| crystal | system | theory | remark | ⁶⁷Zn C_Q [MHz] |
|---|---|---|---|---|
| amorphous InGaZnO4 of low density (5.53 g/cm³) | Zn atom (bonded to 5 O; 2.22 Å from the defect) at an O vacancy holding one H (charge +1; as H on metal; the missing O was bonded to 3 Ga and 1 Zn; nearest metals Ga at 2.1 Å, Zn at 2.2 Å, Ga at 2.4 Å, Ga at 2.5 Å and Ga at 3.1 Å) | HSE06 on r2SCAN geometries | such values missed their lab check; a learned potential made the glass; the structure isn't a minimum in HSE06 | 24.5 |